## HfZrMo4 (F-43m), on the lattice of HfZrCo4
DFT (PBEsol) results
density of states within about 0.2 eV of the Fermi level: 0.598 states/eV per atom